According to vdW-DF-cx, a (11-20) slab of InBiTe2 (space group R-3m, rhombohedral) (film 9.0 angstroms in thickness) (remark: doubtful: it includes the strain energy of another functional's geometry) has a specific surface energy of 0.5 J m⁻².

According to HSE06, a (100) slab of Co3Ni8 (space group C2/m, monoclinic) (film 7.5 angstroms in thickness) (remark: doubtful: it includes the strain energy of another functional's geometry) has a specific surface energy of 1.7 J m⁻².

At the LDA level, a (110) slab of RuPtNi2 (space group P4/mmm, tetragonal) (film 11.2 angstroms in thickness) (remark: doubtful: it includes the strain energy of another functional's geometry) shows a specific surface energy of 2.9 J m⁻².

According to r2SCAN, a (11-20) slab of CsHSe (space group R3m, rhombohedral) (film 16.8 angstroms in thickness) has a specific surface energy of 0.2 J m⁻².

At the MACE-MPA-0 (machine-learned potential) level, the (110) surface of CoNi2Te2 (space group Ibam) (10.3 Å film) shows a specific surface energy of 0.7 J m⁻².

At the HSE06 level, a (110) slab of BaSr2CrF8 (space group P-1, triclinic) (film 10.6 angstroms in thickness) shows a specific surface energy of 0.3 J m⁻².

At the r2SCAN level, a (001) slab of MgSnGe2O6 (space group C2/c, monoclinic) (film 8.0 angstroms in thickness) shows a specific surface energy of 0.9 J m⁻².

According to HSE06, the (100) surface of Fr2TaOCl5 (space group I4mm) (10.6 Å film) has a specific surface energy of 0.1 J m⁻².

According to SevenNet-0 (machine-learned potential), the (10-11) surface of Mg4YCu2 (space group R-3m) (4.1 Å film) has a specific surface energy of 0.8 J m⁻².

At the HISS level, a (110) slab of ZrTe2 (space group C2/m, monoclinic) (film 10.7 angstroms in thickness) (remark: doubtful: it includes the strain energy of another functional's geometry) shows a specific surface energy of 0.6 J m⁻².

According to PBEsol, the (10-10) surface of Mg4Rh2Ag3 (space group P-3m1) (11.5 Å film) has a specific surface energy of 1.5 J m⁻².

According to LDA, a (11-20) slab of TiPdGe (space group P6_3mc, hexagonal) (film 4.2 angstroms in thickness) (remark: doubtful: it includes the strain energy of another functional's geometry) has a specific surface energy of 1.8 J m⁻².

At the r2SCAN level, the (010) surface of CsThS2F (space group P21/m) (8.4 Å film) shows a specific surface energy of 0.7 J m⁻².

According to PBEsol, a (101) slab of Nb4CoAs (space group P4/mcc, tetragonal) (film 7.8 angstroms in thickness) has a specific surface energy of 2.3 J m⁻².

According to vdW-DF3-opt1, a (11-20) slab of TaCu2 (space group P6/mmm, hexagonal) (film 4.2 angstroms in thickness) (remark: doubtful: it includes the strain energy of another functional's geometry) has a specific surface energy of 2.3 J m⁻².

According to HSE12s+SOC, a (100) slab of ordered AlAs0.2Sb0.8 (space group Imm2, orthorhombic) (film 8.6 angstroms in thickness) (remark: doubtful: it includes the strain energy of another functional's geometry) has a specific surface energy of 0.6 J m⁻².